Computed values

formula & space group & system & method & remark & result & experiment \\
\hline
CdIn2S4 & R-3m & on the lattice of CdBi2S4 & r2SCAN+D3(BJ) & doubtful & hole mass (harmonic mean over directions) 1.196 m_e & unstrained CdIn2S4 (Fd-3m): hole mass = 0.3 m_e \\
Pb₂Cd₄Se₃Te₃ & Cm & - & optB88-vdW & doubtful & hole mass (harmonic mean over directions) 0.637 m_e & - \\
LiVTe₂ & P6₃/mmc & - & mTASK & - & hole mass (harmonic mean over directions) 1.363 m_e & - \\
HgZn₄Te₅ & R3m & uniaxially strained by +1% along [0001] & WC & - & hole mass (harmonic mean over directions) 0.164 m_e & - \\
C₁₂H₃₂N₂O₉ & C2 & - & DFT-LDA & doubtful & hole mass (harmonic mean over directions) 8.525 m_e & - \\
In₃Ga₄AlN₈ & Pm & - & DFT (PBEsol) & - & hole mass (harmonic mean over directions) 0.333 m_e; median energy of the optical transitions 6.105 eV & - \\
K4CdAs2 & R-3m & - & vdW-DF3-opt2 & - & hole mass (harmonic mean over directions) 1.872 m_e & - \\
Ag₂SiS₃ & P2₁/c & - & DFT (PBEsol) & - & hole mass (harmonic mean over directions) 1.620 m_e & - \\
MgZnSeTe & R3m & - & WC & - & hole mass (harmonic mean over directions) 0.282 m_e & - \\
CuCdHgGaTe₄ & I-4 & - & r2SCAN meta-GGA & doubtful & hole mass (harmonic mean over directions) 0.112 m_e & - \\
InF & Fm-3m & - & SCAN & - & hole mass (harmonic mean over directions) 0.272 m_e & - \\
C₄H₁₆Cl₆N₂Pt & Immm & uniaxially strained by -0.8% along [100] & mBEEF & doubtful & hole mass (harmonic mean over directions) 5.038 m_e & - \\
C4H10N2O4 & Pccn & +1% biaxial strain in the (010) plane & HSE06+D3(BJ) & doubtful & hole mass (harmonic mean over directions) 3.140 m_e & - \\
Ta2SnO6 & C2/c & -1.5% biaxial strain in the (010) plane & GLLB-SC & - & hole mass (harmonic mean over directions) 1.246 m_e & - \\
BaNbSbO₆ & P312 & - & WC & - & hole mass (harmonic mean over directions) 1.875 m_e & - \\
Cu₂Ga₄S₆IBr & P1 & at 1.5 GPa & r2SCAN meta-GGA & doubtful: two programs disagree under PBEsol & hole mass (harmonic mean over directions) 1.145 m_e & - \\